| formula | case | theory | remark | result |
|---|---|---|---|---|
| amorphous SiO2 with 4.1×10¹⁴ OH/cm² | reaction [C2HN3]H* + RuO4 → [C2HN3]ORuO2(OH)* at a full inhibitor layer of 1,2,4-triazole (bound by triazole + OH* → C2H2N3* + H2O; 3.4 per nm²), 1.45 nm² cell, gas at 10 Pa | transition-state theory on r2SCAN+rVV10 | not checked against measurements; one patch of a glass that a learned potential made; the slab has a lower form; with estimated vibrations | lg(r_net / s⁻¹) per site, competing pathways excluded, T = 150 °C -7.3; lg(r_net / s⁻¹) per site, competing pathways excluded, T = 250 °C -5.9; lg(r_net / s⁻¹) per site, competing pathways excluded, T = 350 °C -4.9 |
| a-Si3N4 with 4.3 NH2/nm² and 4.3 NH/nm² | reaction C11H19O2* + H* → Hthd at a full inhibitor layer of 2,2,6,6-tetramethyl-3,5-heptanedione (enol) (bound by Hthd + NH2* → C11H19O2* + NH3; 1.7 per nm²), 1.16 nm² cell | transition-state theory on optB88-vdW//r2SCAN+rVV10 | r2SCAN+rVV10 missed its lab check on layers' densities and losses; its edge-sharing tetrahedra may be unusually reactive; no saddle was found; one patch of a glass that a learned potential made; the slab has a lower form | lg(r_net / s⁻¹) per site, competing pathways excluded, T = 150 °C -29.2; lg(r_net / s⁻¹) per site, competing pathways excluded, T = 250 °C -20.0; lg(r_net / s⁻¹) per site, competing pathways excluded, T = 350 °C -13.8; lg(r_net / s⁻¹) per site, competing pathways excluded, T = 450 °C -9.4 |